ZnNi2O4 (I4_1/a, no. 88) by r2SCAN+U → G 69 GPa, Young's modulus (Y) 185 GPa